Computed values

## Ca₂IrH₅ in No. 107
N12-SX results
conduction-band effective mass: 0.58 m0